First-principles data

Crystal  Space group  Method  Result
Ta<sub>4</sub>VMo  P4/mmm  r2SCAN  V/N 16.9 Å³ per atom
Fe<sub>2</sub>CoCuN  P4/mmm  r2SCAN  V<sub>zz</sub>(Fe) -7.09 ×10²¹ V/m²; (V<sub>xx</sub> − V<sub>yy</sub>)/V<sub>zz</sub> at the Fe site 0.76; V<sub>zz</sub>(Co) -4.23 ×10²¹ V/m²; (V<sub>xx</sub> − V<sub>yy</sub>)/V<sub>zz</sub> at the Co site 0.00; magnitude of e²qQ/h at the Co site 42.9 MHz; highest nuclear quadrupole resonance frequency of cobalt 9.20 MHz